Computed values

Crystal & Space group & Method & Result \\
\hline
cubic Sr$_{6}$PuO$_{8}$ & Fm-3m & r2SCAN+U & energy above the hull (EAH) 37 meV/atom; ρ 5.51 g/cc \\
tetragonal SrPd$_{2}$In$_{2}$ & P4/nmm & r²SCAN & formation energy -0.69 eV per atom \\